When a C atom (bonded to H and 2 C; one of 3 alike) of intact adsorbed pyridine on adsorbate-free Si(100) with buckled Si-Si dimers in a p(2×2) arrangement (surface coverage 0.85 nm⁻²) is calculated with HSE06 ΔSCF on r2SCAN+rVV10 geometries (remark: not checked against measurements; less sure, as electrons probably drifted into a level that the hole pulls down), the ΔE<sub>B</sub>(C 1s) vs. C bonded to H and 2 C in pyridine gas, averaged over 3 such atoms is -0.18 eV.
We ran HSE06 ΔSCF on r2SCAN geometries on C on N's site next to Hf on Al's site in wurtzite AlN in P63mc (charge 0, atom: C with 3 Al at 1.92 Å and 1 Hf at 2.03 Å, part of the defect) (remark: such values missed their lab check) and found that its C 1s core-level binding energy shift relative to substitutional C on the N site in charge state -1 is 0.99 eV.
We ran HSE06 ΔSCF on r2SCAN+rVV10 geometries on a C atom (in C4H10GaO3; bonded to 2 H, O and C) of the adsorbed product of the step O-GaEt2* + O3 → O-GaEt(OOOEt)* (earlier: GaEt3 binds at O-H and loses Et as C2H6) on hydroxylated α-cristobalite SiO<sub>2</sub>(101) (single silanols, 4.9 OH/nm²) (surface coverage 0.61 nm⁻²) (remark: not checked against measurements; the product may have lower forms) and found that its ΔBE(C 1s) vs. C bonded to 3 H and C in GaEt3(g) is 1.11 eV.
We ran HSE06 ΔSCF on r2SCAN+rVV10 geometries on a C atom (in C2H6Ga; bonded to 3 H and Ga; one of 2 alike) of the adsorbed product of the step O-H* + GaMe3 → O-GaMe2* + CH4 on hydroxylated wurtzite ZnO(10-10) (OH_t 3.0 nm⁻², OH_br 3.0 nm⁻², H<sub>2</sub>O 3.0 nm⁻²) (surface coverage 0.75 nm⁻²) (remark: not checked against measurements; the product may have lower forms) and found that its E<sub>B</sub>(C 1s) − E<sub>B</sub>(C 1s, C bonded to 3 H and Ga in gas-phase GaMe3) is -1.01 eV.
When a C atom (in C4H8O; bonded to H, O and C, and to O of the surface) of reacted butanal (turned into C4H9O2 (with OH from the slab, on Ti)) on hydroxylated anatase TiO2(001), with 4.7 terminal OH per nm² (coverage 0.78 per nm²) is calculated with PBEsol ΔSCF on r2SCAN+rVV10 geometries (remark: not checked against measurements; the real surface's full reconstruction is left out; other products may be lower), the core-level C 1s binding-energy shift (relative to C bonded to H, O and C in gaseous butanal) is -0.39 eV.
When a C atom (in C2H6In; bonded to 3 H and In; C-In 2.14 Å) of the adsorbed product of the step O-H* + InMe3 → O-InMe2* + CH4 on a-Al<sub>2</sub>O<sub>3</sub> with OH coverage of 7.2 nm⁻² (surface coverage 0.90 nm⁻²) is calculated with HSE06 ΔSCF on r2SCAN+rVV10 geometries (remark: not checked against measurements; one small patch, and a learned potential made the glass; the surface is metastable, as it has a lower form; the product may have lower forms), the C 1s BE shift relative to C coordinated to 3 H and one In in trimethylindium (TMI) vapor is -0.52 eV.
We ran r2SCAN ΔSCF on r2SCAN+rVV10 geometries on a C atom (bonded to 3 H and O) of intact adsorbed MeOH on hydroxylated (001) face of monoclinic-phase HfO<sub>2</sub> bearing 7.6 bridging OH groups per square nanometer (surface coverage 0.95 nm⁻²) (remark: not checked against measurements) and found that its C 1s CLS (reference: C bonded to 3 H and O in gas-phase MeOH) is -0.35 eV, its initial-state part of the C 1s shift (relative to C bonded to 3 H and O in gaseous MeOH) is 1.01 eV and its final-state (screening) part of the C 1s shift (relative to C bonded to 3 H and O in gaseous MeOH) is -1.36 eV.
We ran PBEsol ΔSCF on HSE06 geometries on a C atom (bonded to 1 C at 1.58 Å and 3 Si at 1.89 to 1.96 Å; 1.7 Å from the defect's centre; 3.7 Å into the 4H-SiC from the interface) at a Si vacancy (charge -1; spin moment 1 μB; 2.2 Å into the 4H-SiC from the interface) in a stack of 4H-SiC(11-20) with an overlayer of SiO<sub>2</sub> (remark: atoms' shifts narrowly missed their lab check; one small model of the interface; the mean of any spin-split line; includes a wider rearrangement of the stack; atoms move off their sites) and found that its C 1s core-level shift relative to the same atom in the defect-free structure is 0.29 eV.
We ran r2SCAN ΔSCF on r2SCAN+rVV10 geometries on a C atom (in C2H5Al; bonded to 2 H, C and Al) of the adsorbed product of the step O-H* + O-AlEt2* → (O)2AlEt* + C2H6 (earlier: AlEt3 monomer binds at O-H and loses Et as C2H6) on amorphous Ta2O5 with 4.7 OH per nm² (coverage 0.79 per nm²) (remark: not checked against measurements; one small patch, and a learned potential made the glass; the surface is metastable, as it has a lower form; the product may have lower forms) and found that its binding-energy shift ΔE<sub>B</sub> of the C 1s level relative to C with 2 H, C and Al as neighbors in gaseous Et3Al is -1.20 eV, its C 1s initial-state shift vs. C bonded to 2 H, C and Al in gas-phase AlEt3 is -0.28 eV and its final-state (screening) contribution to the C 1s core-level shift relative to C bonded to 2 H, C and Al in gaseous AlEt3 is -0.92 eV.
We ran PBEsol ΔSCF on r2SCAN+rVV10 geometries on a C atom (bonded to 3 H and Ga; C-Ga 1.98 Å) of intact adsorbed GaMe3 on hydroxylated (-111) face of monoclinic-phase ZrO<sub>2</sub> bearing 4.5 bridging OH groups per square nanometer (surface coverage 0.75 nm⁻²) (remark: not checked against measurements; a bond of the surface opens) and found that its E<sub>B</sub>(C 1s) − E<sub>B</sub>(C 1s, C bonded to 3 H and Ga in gas-phase GaMe3) is -1.73 eV.
We ran RPBE ΔSCF on r2SCAN+rVV10 geometries on a C atom (bonded to 3 H and O; one of 3 alike) of intact adsorbed Si(nPr)(OMe)3 on Ru(0001), with a quarter layer of O in hcp hollows (2×2) (coverage 0.57 per nm²) (remark: not checked against measurements) and found that its core-level C 1s binding-energy shift (relative to C bonded to 3 H and O in gaseous Si(nPr)(OMe)3, a mean over 3 such atoms, after adding the adsorbate-free surface's work function) is -0.81 eV.
We ran PBEsol ΔSCF on r2SCAN+rVV10 geometries on a C atom (in a molecule with no bond to the surface; bonded to 2 H, N and C; one of 4 alike) of intact adsorbed SiH2(NEt2)2 on NH<sub>2</sub>/NH-terminated β-Si<sub>3</sub>N<sub>4</sub>(0001) with 6.0 NH<sub>2</sub> nm⁻² and 6.0 NH nm⁻² (surface coverage 0.67 nm⁻²) (remark: not checked against measurements) and found that its core-level C 1s binding-energy shift relative to C bonded to 2 H, N and C in gaseous SiH2(NEt2)2 is -1.17 eV.